Calculated properties

With HSE06-D3(BJ)//r2SCAN+rVV10 with a ωB97M-V cluster correction, we obtain for the etch step I(g) → I (on its neighbour Si), with the surface's Si-Si parted (the first reaction of I• near the Si-Si chain bond of (*Si)(*SiH)2SiI) on (110) surface of silicon with one H atop every top-layer Si atom (simulation cell with a 1.25 nm² cross-section parallel to the surface) (remark: r2SCAN+rVV10 missed its lab check on barriers; a barrierless path may exist; another bond may react more easily; semilocal DFT tends to lower or remove radicals' barriers) an Ea from the adsorbed state of 0.30 eV and a reverse barrier of 0.28 eV. Calculations on the reaction H* + H* → H2(g) (recombinative desorption) at neighbouring atoms of two dimers in one row (Si-H and Ge-H) on Si(001) surface with a 2×1 surface unit cell and H termination (cell cross-section 2.36 nm² parallel to the surface) with HSE06-D3(BJ)//r2SCAN+rVV10 (remark: r2SCAN+rVV10 missed its lab check on barriers) yield an energy barrier of 2.02 eV, a reverse activation energy from the adsorbed products of 0.05 eV and an effective energy barrier including the desorption step (largest climb from any state to any later state) of 2.05 eV. Calculations on the reaction O-Co(C5H5)* + H2O → O-Co(OH)* + CpH (co-reactant's ligand exchange; following O-H* + CoCp2 → O-Co(C5H5)* + CpH; the grafted Co is bonded to one O and one OH of the surface) on α-cristobalite SiO2(101) with single silanols (one OH per surface Si) at 4.9 per nm² (cell cross-section 1.63 nm² parallel to the surface) with ωB97M-V//r2SCAN+rVV10 (remark: r2SCAN+rVV10 missed its lab check on barriers; a spin crossing wasn't calculated; its electronic state is in doubt; the reference surface isn't in its lowest form; the reference surface relaxed to a lower form) yield an Ea from the adsorbed state of 1.11 eV and an effective energy barrier including the desorption step (largest climb from any state to any later state) of 1.49 eV. With rev-vdW-DF2//r2SCAN+rVV10, we obtain for the reaction C6H15OSi* + H* → C6H16OSi at a full inhibitor layer of butyl(dimethylamino)dimethylsilane (bound by SiMe2(nBu)(NMe2) + H* → SiC6H15* + C2H7N; 2.5 per nm²) on a-HfO2 slab with 6.7 surface OH per nm² (cell footprint 1.19 nm²) (remark: r2SCAN+rVV10 missed its lab check on layers' densities and losses; crowded by its periodic images; one patch of a glass that a learned potential made) an energy barrier of 0.39 eV. Calculations on the reaction N-SiH2I* + H → N-SiH2* + HI (ligand's removal by a hydrogen atom; following N-H* + SiH2I2 → N-SiH2I* + HI; the grafted Si is bonded to one NH of the surface) on (0001) surface of β-Si3N4 covered with NH2 (6.0 nm⁻²) and NH (6.0 nm⁻²) (calculated in a cell of 1.50 square nanometers) with RPBE//r2SCAN+rVV10 (remark: not checked against measurements; the saddle may be that of another motion) yield an activation energy Ea measured from the adsorbed state of -0.14 eV, a ΔE‡ relative to separated reactants of -0.02 eV, a reverse activation energy relative to the adsorbed products of -0.02 eV and an overall Ea (max. rise from any state to a later state, incl. desorption) of 0.12 eV. With RPBE//r2SCAN+rVV10, we obtain for the etch step HF(g) → F (on 3 Rh) + H (on 3 Rh) (HF breaking its H-F bond) on pristine Rh(111) surface (simulation cell with a 0.99 nm² cross-section parallel to the surface) (remark: not checked against measurements; its electronic state is in doubt; r2SCAN+rVV10's magnetism here may be an artefact) an Ea from the adsorbed state of 0.70 eV, an energy of the transition state relative to the isolated reactants of 0.78 eV, a reverse barrier of 0.60 eV and a max_(i<j) (Ej − Ei) along the reaction path of 0.78 eV. With rev-vdW-DF2//r2SCAN+rVV10, we obtain for the reaction Ru(cymene)(chd) → Ru(cymene)* + chd (Ru(cymene)(chd) = (1,3-cyclohexadiene)(p-cymene)ruthenium) on a-Al2O3 slab with 7.2 surface OH per nm² (cell footprint 1.11 nm²) (remark: r2SCAN+rVV10 missed its lab check on barriers; a lower path may exist; crowded by its periodic images; includes a surface proton's move; one patch of a glass that a learned potential made; the products lie above the transition state; the saddle may be that of another motion; the slab has a lower form) an activation barrier relative to the adsorbed state of 1.42 eV. Calculations on the reaction HfCl4 → HfCl3* + Cl* (dissociative adsorption) on pristine Ru(0001) surface (cell cross-section 1.01 nm² parallel to the surface) with rev-vdW-DF2//r2SCAN+rVV10 (remark: r2SCAN+rVV10 missed its lab check on barriers) yield an Ea from the adsorbed state of 0.04 eV, an apparent activation energy (TS relative to the separated reactants) of -2.36 eV and a reverse barrier of 0.04 eV.